Task: estimate the HSE result for Pb6S3SeTe2 [Cm].
Answer: calculated minimum direct energy gap 1.347 eV

Task: estimate the HSE result for Na<sub>2</sub>SnTe<sub>3</sub> [Cmc2<sub>1</sub>].
Answer: calculated minimum direct energy gap 1.777 eV